CdHg2Cu2Te5 (R3m, no. 160) by r²SCAN -> density 6.902 g/cm³, mean distance to the nearest neighbour 2.680 Å, lattice constant a 4.403 Å, lattice constant c 54.97 Å, mean distance from the Cu site to its 4 nearest neighbours 2.605 Å
AgTaWMo (Pmmm, no. 47) by PBEsol -> bulk modulus 236 GPa
Cd3Zn2SSe4 (R3m, no. 160) by Stillinger-Weber (force field) -> elastic constant C44 26.53 GPa, Poisson's ratio (Hill average) 0.276, longitudinal speed of sound in a polycrystal 4.361 km/s, transverse speed of sound in a polycrystal 2.427 km/s, elastic Debye temperature 275.1 K
ZrAs2O6F2 (P-3m1) by r²SCAN+D3(BJ) (remark: doubtful) -> hole mass (harmonic mean over directions) 2.333 m_e